Computed values

We ran rev-vdW-DF2 on the reaction Hf(NH3)* → Hf* + NH3* on Hf/N-terminated HfN(100) (remark: the program warned about an electronic state) and found that its transition-state Hf–N bond length for the bond being broken is 2.57 angstrom, its ν‡ (magnitude of the imaginary frequency, fixed slab) is 80 cm-1, its transition-state net Bader charge of the adsorbate is 0.27 e and its ΔZPE‡ (forward) is -0.02 eV.
We ran rev-vdW-DF2 on the reaction Hf(N(CH3)2)* → Hf* + N(CH3)2* on Si-terminated HfSi(210) (axes b < c < a) and found that its transition-state Hf–N bond length for the bond being broken is 3.25 angstrom, its ν‡ (magnitude of the imaginary frequency, fixed slab) is 55 cm-1, its transition-state net Bader charge of the adsorbate is 0.15 e and its ΔZPE‡ (forward) is -0.02 eV.